Within DD-RSH-CAM, C₆H₁₃ClN₂ (Cmc2₁, no. 36) (pressurized to 2 GPa) is found to have a computed direct gap Eg,dir of 8.413 eV. Within r2SCAN, C14H18Ag2Cl4N2 (C2/m) is found to have a computed direct gap Eg,dir of 0.985 eV. SbIn₃O₆ (P2₁/m, no. 11) was studied in HSE06, where its computed direct gap Eg,dir equals 2.023 eV. C₄H₆N₄O₃Se₂ (P-1, no. 2) ((100) plane strained biaxially by -2.4%, remaining dimensions unchanged) was studied in HSE06+D3(BJ), where its computed direct gap Eg,dir equals 4.189 eV. Within vdW-DF-C09, In₅Ga₃Te₄Se₄ (P3m1, no. 156) (pressurized to 6 GPa) is found to have a computed direct gap Eg,dir of 0.214 eV. Within DD-r2SCANH, ScAl₃N₄ (R3m, no. 160) (-0.75% (11-20) biaxial strain) is found to have a computed direct gap Eg,dir of 5.099 eV. Rb₂SeCl₆ (Fm-3m, no. 225) was studied in HSE06, where its computed direct gap Eg,dir equals 3.615 eV, its hole eff. mass (directional harmonic avg.) equals 2.335 m0, its modulus of rigidity (Hill average) equals 6.42 GPa, its E_Hill equals 16.28 GPa, its elastic stiffness c11 equals 18.58 GPa and its elastic stiffness c12 equals 8.18 GPa. Within HSE06, Cs₂SrTe₂O₈ (R-3m, no. 166) (same cell size and shape as Cs₂SrSe₂O₈) is found to have a computed direct gap Eg,dir of 4.862 eV. BaMg₂P₂O₈ (P-3, no. 147) (-3% (0001) biaxial strain) was studied in HSE03, where its computed direct gap Eg,dir equals 6.521 eV. Pb₅CdSe₃Te₃ (P3m1, no. 156) (-4.5% (11-20) biaxial strain) was studied in HSE06, where its computed direct gap Eg,dir equals 0.733 eV, its hole eff. mass (directional harmonic avg.) equals 0.219 m0 and its average in-plane stress (tensile positive) equals -4.143 GPa. CaZnSiGeN4 (I-4) (+2% biaxial strain in the (001) plane, other dimensions held) was studied in rVV10, where its computed direct gap Eg,dir equals 2.163 eV. ZnAl₂O₄ spinel (Fd-3m, no. 227) (under +4.5% shear between [001] and [110]) was studied in GW (G0W0@r2SCAN), where its computed direct gap Eg,dir equals 6.655 eV. CBrN (I4mm, no. 107) was studied in revM06, where its computed direct gap Eg,dir equals 8.416 eV. AgInSe2 (P42/m) (+0.5% uniaxial strain along [100]) was studied in HSE06, where its computed direct gap Eg,dir equals 3.559 eV, its hole eff. mass (directional harmonic avg.) equals 1.061 m0, its total energy per atom referenced to zero strain equals 0.008 meV/atom and its uniaxial stress (tension positive) equals 0.028 GPa. In the lab, unstrained AgInSe2 (chalcopyrite, I-42d) shows a band gap of 1.24 eV (300 K). Within HSE06+D3(BJ), C51H33Cl3O4S4 (P1) (at 2 GPa) (remark: doubtful: the cell isn't fully relaxed) is found to have a computed direct gap Eg,dir of 3.405 eV and a hole eff. mass (directional harmonic avg.) of 3.664 m0. Within HLE17, MgCdHg₂Se₄ (R3m, no. 160) is found to have a computed direct gap Eg,dir of 0.620 eV. Within GW (G0W0@r2SCAN), Pb₃GeSe₄ (I4/mmm, no. 139) is found to have a computed direct gap Eg,dir of 0.703 eV and an optical transition energy (median) of 2.933 eV. AuScSe2 (P3m1) was studied in MGGAC, where its computed direct gap Eg,dir equals 1.751 eV. Ca₂AlNS₂ (Cmc2₁, no. 36) was studied in TPSSh, where its computed direct gap Eg,dir equals 4.061 eV. Within PBEsol, Cu₂HgSiSeS₂Te (Cm, no. 8) (+3% strain along [001], no Poisson relaxation) is found to have a computed direct gap Eg,dir of 0.291 eV. CsAlS₂ (C2/c, no. 15) was studied in evGW0@r2SCAN, where its computed direct gap Eg,dir equals 5.641 eV. Sr₄Bi₂O (I4mm, no. 107) was studied in HSE06, where its computed direct gap Eg,dir equals 1.638 eV. Within LDA, C6H8N2O2 (P21/c) (+2% biaxial strain in the (010) plane, other dimensions held) is found to have a computed direct gap Eg,dir of 2.412 eV. Within HSE06+D3, C₆H₄F₄Br₂As₂ (P-1, no. 2) is found to have a computed direct gap Eg,dir of 3.099 eV and a hole eff. mass (directional harmonic avg.) of 2.698 m0.